Simulation summary

## Si(110) surface with each topmost Si atom bonded to one H atom, etch step (*Si)SiF3 + H2O(g) → *SiH + SiF3(OH)(g) (H2O breaking the last Si-Si back bond; once the site has reacted with 2 HF), 1.25 nm² surface cell
HSE06-D3(BJ)//r2SCAN+rVV10 results
remark: not checked against measurements
binding energy of the reactant to the surface (negative if bound): -0.16 eV